Computed values

DFT (PBEsol) run on NaHg2SI (#123) (remark: doubtful: it includes the strain energy of another functional's geometry) finished: energy of formation = -0.46 eV per atom
DFT (PBEsol) run on Mg2Zn2SnGe3O12 (R3) (remark: doubtful: it includes the strain energy of another functional's geometry) finished: energy of formation = -1.91 eV per atom
SevenNet-l3i5 (machine-learned potential) run on BaNiS2 (P4/nmm) finished: energy of formation = -1.22 eV per atom
r2SCAN meta-GGA run on ZrGeSi4N8 (Pm) (remark: doubtful: it includes the strain energy of another functional's geometry) finished: energy of formation = -1.00 eV per atom
r2SCAN meta-GGA run on Hf3Nb5C8 (Amm2) finished: energy of formation = -0.89 eV per atom
PBE+D3(BJ) run on Bi4Sb4Se5STe6 (#6) finished: energy of formation = -0.27 eV per atom
DFT-LDA run on ordered W0.5Mo0.5Te2 (#31), 2D form, 1 layer (remark: doubtful: it includes the strain energy of another functional's geometry) finished: energy of formation = -0.05 eV per atom
PBE+D3 run on GaH3 (gallium hydride) (#227) finished: energy of formation = 0.25 eV per atom